DFT results

RPBE//r²SCAN+rVV10 predicts that the etch step (*O)2SiF2 + ClF3(g) → (*O)SiF3 + *OClF2 (ClF3 breaking the Si-O back bond) on amorphous SiO2 slab carrying 4.1 F atoms per nm² of surface (Si site with initial bond lengths Si-F 1.56, 1.58 Å and Si-O 1.60, 1.61 Å, breaking the 1.61 Å bond, 1.45 nm² cell) (remark: r2SCAN+rVV10 missed its lab check on barriers; a lower path may exist; one patch of a glass that a learned potential made; one site of one small amorphous model; the surface is metastable, as it has a lower form) has a barrier height ΔE‡ above the adsorbed pre-reaction complex of 0.66 eV, an ETS (relative to separated reactants) of 1.12 eV, a reverse barrier of 0.72 eV and an overall activation barrier ΔE‡ (largest uphill difference between any state and a subsequent one) of 1.12 eV.